Calculated properties

Q: What does LDA give for cubic potassium hexabromoplatinate(IV) (-1.5% (001) biaxial strain) (remark: doubtful)?
A: The total (electronic + ionic) dielectric constant is 10.

Task: estimate the PBEsol result for Ag2GaAlS4 (I-4).
Answer: total (electronic + ionic) dielectric constant 9

Task: estimate the PBE result for AlGaN$_{2}$ (P3m1) (-1% (0001) biaxial strain).
Answer: total (electronic + ionic) dielectric constant 10

Task: estimate the PBEsol result for TiO2 (Fd-3m).
Answer: total (electronic + ionic) dielectric constant 7
Experimentally, TiO2 (tetragonal) has a static permittivity of 100 (at 1 MHz).

Q: What does PBEsol give for CdZnGa4O8 (F-43m) (on the lattice of CdZnAl4O8)?
A: The total (electronic + ionic) dielectric constant is 10.

Q: What does PBEsol give for half-Heusler lithium zinc phosphide?
A: The total (electronic + ionic) dielectric constant is 15.
When LiZnP (F-43m) is measured, the static permittivity is 9.6 (zincblende).

Task: estimate the r2SCAN result for calcium sulfate (F$\bar{4}$3m).
Answer: total (electronic + ionic) dielectric constant 3
In the lab, CaSO4 (anhydrite, Cmcm) shows a static permittivity of 6.5.

Task: estimate the PBE result for MgS$_{2}$ (R$\bar{3}$m) (initial space group R$\bar{3}$m) (remark: doubtful).
Answer: total (electronic + ionic) dielectric constant 9

Task: estimate the PBE result for PbSbAsO6 (P312) (+2% biaxial strain in the (0001) plane).
Answer: total (electronic + ionic) dielectric constant 20

Task: estimate the PBEsol result for Al$_{2}$PAs (R3m) (+2.4% (0001) biaxial strain).
Answer: total (electronic + ionic) dielectric constant 11

Q: What does PBE give for TiHfSr$_{2}$O$_{6}$ (I4/m)?
A: The total (electronic + ionic) dielectric constant is 75.
Measurements on SrHf0.5Ti0.5O3 (alloy) find a static permittivity of 62.8 (epitaxial film, grown at 750 °C).

Task: estimate the PBEsol result for InYH$_{6}$O$_{6}$ (P$\bar{6}$).
Answer: total (electronic + ionic) dielectric constant 14

Task: estimate the PBEsol result for AlGa$_{3}$P$_{4}$ (P3m1) (+2% [0001] uniaxial strain).
Answer: total (electronic + ionic) dielectric constant 12

Q: What does PBEsol give for SnHfO$_{4}$ (Cmmm) (+1.6% (010) biaxial strain)?
A: The total (electronic + ionic) dielectric constant is 19.

Task: estimate the r2SCAN result for Ga$_{4}$P$_{3}$As (Amm2) (under 1.5 GPa pressure).
Answer: total (electronic + ionic) dielectric constant 12

Task: estimate the r2SCAN result for AlIn$_{2}$ScN$_{4}$ (P$\bar{4}$2m).
Answer: total (electronic + ionic) dielectric constant 11

Task: estimate the PBE result for Al$_{2}$GaInN$_{4}$ (P3m1) (remark: doubtful).
Answer: total (electronic + ionic) dielectric constant 11

Task: estimate the PBEsol result for wurtzite aluminum antimonide (-1.5% (0001) biaxial strain) (remark: doubtful).
Answer: total (electronic + ionic) dielectric constant 13
Experimentally, unstrained AlSb (F-43m) has a static permittivity of 11 (300 K).

Q: What does LDA give for alpha-quartz silica?
A: The total (electronic + ionic) dielectric constant is 5.
In experiments on it, the static permittivity is 4.5 (quartz, at 1.8 GHz).

Task: estimate the r2SCAN+D3(BJ) result for germanium carbide (P3m1).
Answer: total (electronic + ionic) dielectric constant 10

Task: estimate the PBE result for zinc-blende ZnS (F-43m).
Answer: total (electronic + ionic) dielectric constant 9
When it is measured, the static permittivity is 8.32 (sphalerite, single crystal, clamped (constant strain)).

Q: What does LDA give for Mg$_{3}$S$_{2}$Te (P3m1) (remark: doubtful)?
A: The total (electronic + ionic) dielectric constant is 7.

Task: estimate the PBEsol result for hexagonal InGaO3 (P63/mmc) (+1.5% uniaxial strain along [0001]).
Answer: total (electronic + ionic) dielectric constant 13

Task: estimate the PBEsol result for ZnCa$_{2}$N$_{2}$ (I4/mmm) (+2.4% (001) biaxial strain) (remark: doubtful).
Answer: total (electronic + ionic) dielectric constant 17

Task: estimate the PBE+D3(BJ) result for Mo$_{2}$S$_{3}$Se (P3m1).
Answer: total (electronic + ionic) dielectric constant 14

Q: What does LDA give for WZ aluminum arsenide (sheared by +4.5% between the [0001] and [11$\bar{2}$0] axes)?
A: The total (electronic + ionic) dielectric constant is 12.
In experiments on unstrained AlAs (zincblende, F-43m), the static permittivity is 10.06.

Task: estimate the PBEsol result for CuAu-type InGaP$_{2}$ (+2.4% (001) biaxial strain) (remark: doubtful).
Answer: total (electronic + ionic) dielectric constant 15

Q: What does PBEsol give for ScInN$_{2}$ (P3m1) (under 12 GPa pressure) (remark: doubtful)?
A: The total (electronic + ionic) dielectric constant is 23.

Task: estimate the PBE result for zinc oxide (P4$_{2}$/mnm) (remark: doubtful).
Answer: total (electronic + ionic) dielectric constant 10
In the lab, ZnO (P63mc) shows a static permittivity of 8.84 (compressional-mode transducer orientation).

Q: What does PBEsol give for ZrTiBa$_{2}$O$_{6}$ (P4mm)?
A: The total (electronic + ionic) dielectric constant is 54.

Task: estimate the PBEsol result for KH2PO3S (Cm).
Answer: total (electronic + ionic) dielectric constant 7

Q: What does PBE give for NaCl-type sodium bromide (+3% [001] uniaxial strain)?
A: The total (electronic + ionic) dielectric constant is 8.
In the lab, unstrained NaBr (NaCl structure, Fm-3m) shows a static permittivity of 5.99.